Calculated properties

According to r²SCAN + a Boltzmann size-effect model, OsSi (osmium monosilicide) (space group #221) ((110) single crystal, in-plane transport perpendicular to [001], fully diffuse surface scattering (p = 0)) (remark: not checked against measurements; its bulk resistivity comes from a calculation that missed its lab check) has a 295 K resistivity of a square nanowire, 5 nm × 5 nm cross-section of 39.2 μΩ-cm, a 295 K resistivity of a square nanowire, 10 nm × 10 nm cross-section of 22.3 μΩ-cm and a 295 K resistivity of a square nanowire, 20 nm × 20 nm cross-section of 13.6 μΩ-cm.

At the CCSD(T)//ωB97X-D3(BJ) level, the gas-phase dissociative electron attachment e⁻ + Te(SiMe3)Cl → Te(SiMe3)⁻ + Cl (remark: not checked against measurements) shows a thermochemical reaction threshold ΔE(0 K) of 0.33 eV.

At the scalar-relativistic r²SCAN level, the isolated neutral Zr–La diatomic system (lowest-energy spin-unrestricted solution found) (remark: spin-contaminated, so the true ground state's may differ) shows a difference between the numbers of majority- and minority-spin electrons at 2.2 Å of 1 and a difference between the numbers of majority- and minority-spin electrons at 2.4 Å of 1.

According to r2SCAN, an O vacancy with added S near the interface of amorphous HfO2 on amorphous In2O3 (0.6 Å into the amorphous In2O3 from interface 1) (remark: one site in one model; the glass itself may hold the carrier; the passivant doesn't stay bonded at the defect; includes a wider rearrangement of the stack; the same calculation in HSE06 missed its lab check) has a Fermi level above the amorphous In2O3 VBM at which charge states +4 and +2 have equal formation energy of 0.92 eV.

At the G0W0@r²SCAN + r²SCAN relaxation energies level, Hf on C's site in 3C-SiC (space group F-43m) (remark: spin-orbit coupling matters here, and is left out; less sure for a partly filled d or f shell; an unsure finite-size correction; not converged with the cell's size; not checked against measurements) shows a (3+/2+) thermodynamic transition level above the valence band edge of 0.38 eV.

At the r2SCAN level, zinc- and titanium-codoped wurtzite GaN, with 16.7% and 16.7% of cation sites occupied, respectively ((0001) film, biaxial strain ε = 0%, one quasi-random cation arrangement in a Ga32Zn8Ti8N48 cell) (remark: the same calculation in r2SCAN+rVV10 missed its lab check) shows an in-plane optical dielectric constant (perpendicular to c) of 6.14 and a high-frequency dielectric constant parallel to the c axis of 6.39.

At the a collision-limit estimate on ωB97M-V//PBE0-D3(BJ) level, the gas-phase reaction YCp2(iBu) → YCp2 + iBu (remark: not checked against measurements) shows a log10 of an upper bound on the high-pressure rate constant in s⁻¹ at 200 °C of -11.5, a log10 of an upper bound on the high-pressure rate constant in s⁻¹ at 300 °C of -5.8 and a log10 of an upper bound on the high-pressure rate constant in s⁻¹ at 400 °C of -1.8.

According to r2SCAN, antipolar orthorhombic (Pbca) ZrO2 with Mg on 3.12% of the cation sites and compensating vacancies on 1.56% of the O sites (clamped to the polar phase's (111) plane at -1% biaxial strain, in its own lowest orientation, one quasi-random Zr31MgO63 cell) (remark: not checked against measurements) has a shortest pseudocubic lattice parameter of 5.036 Å, an intermediate pseudocubic lattice parameter of 5.090 Å and a longest pseudocubic lattice constant of 5.253 Å.

At the r²SCAN+rVV10 level, one H2O molecule in amorphous hydrogenated carbon (a-C:H) containing 36 at.% hydrogen (C96H54 model) (most stable location in one simulation box, center-to-nearest-atom distance in undisturbed glass: 2.15 Å, shortest contact: H···C 2.06 Å) (remark: not checked against measurements; the glass is a bond-switching model; for the intact gas, which may also react with the glass) shows a solution energy (relative to the free gas, negative if bound) of -0.46 eV and a zero-point vibrational energy (ZPVE) correction to the solution energy of 0.08 eV.

At the r²SCAN+rVV10 level, Si2Cl6 on the 0.5 ML threefold-O (2×1) precovered Mo(110) surface (adsorbed as the whole molecule, 0.89 per square nanometre) (remark: at best metastable, as a reacted form is lower in r2SCAN+rVV10) shows a net Bader charge of the adsorbate of -0.02 e and a Δφ upon adsorption of -0.34 eV.

At the r²SCAN (VASP) level, substitutional Mg solute on the In site at a coherent (111) twin boundary in InP (indium(III) phosphide) (space group #216) (rotation-type twin, net charge -1, vs. the equivalent bulk site on whichever side of the polar fault is lower in energy) (remark: not checked against measurements; uncertain by about 0.005 eV from the potential step across the fault) shows a site energy at 1.3 Å from the fault center toward the anion face (hexagonal stacking) of 0.000 eV, an E_site at d = 2.1 Å from the fault center (cation-face side, cubic layer) of 0.013 eV, a site energy E_site in cubic (ABC) stacking at a distance of 4.7 Å from the central plane of the fault in the anion-face direction of -0.002 eV and an E_site at d = 5.6 Å from the fault center (cation-face side, cubic layer) of 0.016 eV.

According to r²SCAN+rVV10, the band of the rock of CH3 bonded to Si (the highest in wavenumber of 3 such; 3 modes per cell) at the reacting site after the step SiMe3(NMe2) → SiMe3* + NMe2* on bare α-Al2O3(0001) (1.4 nm² cell) (remark: not checked against measurements; the product may have lower forms) has an infrared band strength per cell for out-of-plane polarisation of 49 km/mol.

According to HSE06 on r²SCAN+rVV10 geometries, TiO2 in the α-PbO2 structure with 4 Ti replaced by Hf in a cell of 8 formula units (SG P1, 1 SQS cell, unstressed) (remark: not checked against measurements; the α-PbO2-type cell's phonons weren't tested) has a calculated electronic band gap of 4.7 eV.

According to HSE06, a pair made of an interstitial N atom and an interstitial H atom in monoclinic hafnia (charge +1, spin 1/2, about C1 symmetry, nucleus: Hf with 7 O at 2.07 to 2.29 Å and 1 N at 2.69 Å, 2.69 Å from the atom with the most spin) (remark: this charge is never the stable one; the isotropic part lacks core polarization) has a principal component of A(¹⁷⁷Hf) with the smallest absolute value of -5.61 MHz, a ¹⁷⁷Hf A-tensor eigenvalue of intermediate magnitude of -6.24 MHz and a ¹⁷⁷Hf HFC principal value Aii (greatest in magnitude) of -6.68 MHz.

According to HSE06, Re on Zr's site in free-standing monolayer ZrNCl (β) (remark: such sites, shapes and spins missed their lab check) has a total spin magnetisation (q = +2) of 1 μ_B, a nearest-neighbor distance of the Re atom (to N) in the +2 charge state of 1.79 Å, a Bader charge of the Re atom in charge state +2 of 2.25 e, a total spin magnetisation (q = +1) of 2 μ_B, a nearest-neighbor distance of the Re atom (to N) in the +1 charge state of 1.96 Å and a Bader charge of the Re atom in charge state +1 of 2.08 e.

According to r²SCAN molecular dynamics, one impact of a neutral 6.8 eV Xe atom on clean Pt(111) (incident at 30° from the normal, on a line that passes 0.61 Å from Pt at the top and 0.42 Å from Pt 2.3 Å below the top, slab at 0 K, depths below the host's highest atom, negative above it) (remark: one trajectory, not a mean) has a kinetic energy of the projectile at t = 118.7 fs of 0.79 eV, a kinetic energy of the projectile at t = 160.2 fs of 1.83 eV, a kinetic energy of the projectile at t = 196.2 fs of 2.20 eV, a kinetic energy of the projectile at t = 232.2 fs of 2.22 eV, a kinetic energy of the projectile at t = 268.2 fs of 2.17 eV and a kinetic energy of the projectile at t = 304.2 fs of 2.13 eV.